Formula; Case; Theory; Remark; Net s spin on the atom (in its PAW sphere) [electrons]; Net p spin on the atom (in its PAW sphere) [electrons]; Net d spin on the atom (in its PAW sphere) [electrons]
InGaZnO4 in a low-density amorphous state at 5.53 g/cm³; "In atom (neighbours O at 2.01, 2.06, 2.07 and 2.13 Å; nearest metal In at 3.18 Å; 3.41 Å from the defect) at an O vacancy (charge +1; the missing O was bonded to 1 In, 1 Ga and 1 Zn; nearest metals In at 2.3 Å, Zn at 2.3 Å, Ga at 2.6 Å, Zn at 3.2 Å and Zn at 3.4 Å)"; LAK on r²SCAN geometries; "a learned potential made the glass; it may ionize in a larger cell"; 0.003; -0.001; -0.001